Calculated properties

## nickel iron oxide (NiFe5O8) in P2/m, monoclinic
r²SCAN+U results
mean atomic volume: 10.8 Å³ per atom

## sodium chromium fluoride (NaCrF6) in R-3, rhombohedral
r²SCAN results
ΔEf: -2.63 eV/atom